Task: estimate the r2SCAN result for ZnAlF5·2H2O [Imma, No. 74].
Answer: volume 9.2 A^3/atom

Task: estimate the r2SCAN+U result for Ni(VO)2(PO4)2·4H2O [I4/m, No. 87].
Answer: volume 9.6 A^3/atom